Al5Sb3Te3 in Pmm2 was studied in r2SCAN+rVV10, where its distance to the next valence band equals 0.50 eV.
K3CeSn2Se6 in C2/m was studied in r2SCAN+rVV10, where its colour CIELAB (L*) equals 56, its colour CIELAB (a*) equals 6, its colour CIELAB (b*) equals -7 and its colour CIELAB (C*) equals 9.
Ca3Ga2Sn2 in C2/m was studied in r2SCAN, where its interband ε2 (0.5 eV) equals 14, its interband ε2 (0.75 eV) equals 14, its interband ε2 (1 eV) equals 12, its interband ε2 (1.25 eV) equals 12, its interband ε2 (1.5 eV) equals 16 and its interband ε2 (2 eV) equals 16.
Within r2SCAN, Mo2Pt9Zn in P4/mmm is found to have a quadrupole coupling size (Zn) of 2.48 MHz and a highest NQR line (Zn) of 0.743 MHz.
Rb3Bi(AsO4)2 in P-3m1 was studied in r2SCAN shifted to the HSE06 gap, where its refractive index at 589 nm (across c) equals 1.81 and its refractive index at 589 nm (along c) equals 1.83.
Within r2SCAN, CaNi4As2 in R-3m is found to have a unscreened plasma energy of free electrons of 3.89 eV, a least unscreened plasma energy over polarisations of 1.31 eV, a lowest plasmon of 16.11 eV, a plasmonic quality −ε1/ε2 at 633 nm of 0.32, a sunlight absorbed by an opaque piece of 43 % and a daylight through a 10 nm film of 36 %.
FrCs8 in I4/mmm was studied in r2SCAN, where its volume equals 122.9 Å³ per atom.
LaCu2GaSi in I4mm was studied in r2SCAN, where its volume equals 17.7 Å³ per atom.
Within r2SCAN+rVV10, La6Ge2PTe3 in C2/m is found to have a field gradient Vzz (Ge) of 1.18 ×10²¹ V/m², a field gradient's asymmetry (Ge) of 0.29, a quadrupole coupling size (Ge) of 5.60 MHz, a highest NQR line (Ge) of 0.927 MHz, a field gradient Vzz (P) of -0.56 ×10²¹ V/m² and a field gradient's asymmetry (P) of 0.89.
Within r2SCAN+rVV10, Ga3AlCl6 in Cmc2_1 is found to have an electrons per atom (filled shells, Ga 4s) of 1.9, a band centre from the valence band top (filled shells, Ga 4s) of -2.52 eV, an electrons per atom (filled shells, Ga 4p) of 0.8, an electrons per atom (filled shells, Al 3p) of 1.5, an electrons per atom (filled shells, Cl 3p) of 5.4 and a band centre from the valence band top (filled shells, Cl 3p) of -2.81 eV.
Within r2SCAN, Ca3PbH2 in Cmcm is found to have a mean Bader charge (Ca) of 1.38 e, a mean Bader charge (Pb) of -2.52 e and a mean Bader charge (H) of -0.80 e.
Within r2SCAN shifted to the HSE06 gap, Rb2Li14Pd3O14 in Immm is found to have a refractive index at 589 nm (along a) of 2.21, a refractive index at 589 nm (along b) of 2.15 and a refractive index at 589 nm (along c) of 2.23.